Simulation summary

We ran rev-vdW-DF2 on solid Sn(C6H11S)4 (C6H11S has SMILES [S-]C1CCCCC1) (molecular crystal, space group P42/n, 2 formula units per primitive cell) (remark: this method missed its lab check on differences between like compounds; probably too high, as the crystal has no thermal expansion or disorder; a very soft mode may overstate the entropy and pressure) and found that its ΔS<sub>sub</sub>(298 K, 1 bar) is 322 J/(mol K).

When Hf(C<sub>5</sub>H<sub>5</sub>)<sub>2</sub>Cl<sub>2</sub> (solid) (molecular crystal, space group P-1, 4 formula units per primitive cell, hypothetical packing copied from the Zr analogue) is calculated with rev-vdW-DF2 (remark: this method missed its lab check on differences between like compounds; probably too high, as the crystal has no thermal expansion or disorder), the ΔS<sub>sub</sub>(298 K, 1 bar) is 204 J/(mol K).